Computed values

| compound | symmetry | case | method | average screening-induced shift of the oxygen 1s level [eV] |
|---|---|---|---|---|
| K2SiO3 | No. 12 | element: O | DFT (r2SCAN) | 2.79 |